Task: estimate the HSE06 at r²SCAN's lattice result for C on N's site next to Si on Al's site in wurtzite AlN (P63mc) (charge +1, Cs symmetry, atom: the defect's C, with 1 Si and 3 Al as neighbours).
Answer: highest local vibrational mode (LVM) frequency with only this atom allowed to move 786 cm^-1

Task: estimate the r²SCAN result for an interstitial H atom next to a W vacancy in 2H-WS2 (2H polytype, at the measured lattice, charge -2, Cs symmetry, atom: the defect's H, with 1 S as neighbours).
Answer: highest local vibrational mode (LVM) frequency with only this atom allowed to move 2527 cm^-1, Einstein wavenumber along the intermediate principal axis (all other atoms fixed) 697 cm^-1 and ν̃_E (softest axis, all other atoms fixed) 678 cm^-1

Q: What does RPBE at r²SCAN's lattice give for N on the O site in beta-Ga2O3 (charge +1, at a 3-fold site of O, Cs symmetry, atom: the defect's N, with 1 O and 3 Ga as neighbours)?
A: The highest local vibrational mode (LVM) frequency with only this atom allowed to move is 643 cm^-1.

Task: estimate the RPBE at r²SCAN's lattice result for Al on the Hf site in ZrHfO4 (Pc) (polar orthorhombic phase, Hf and Zr in alternate (001) planes, charge -1, C1 symmetry, atom: the defect's Al, with 6 O as neighbours).
Answer: highest single-atom vibrational wavenumber in a 96-site cell with one k-point and all other atoms frozen 352 cm^-1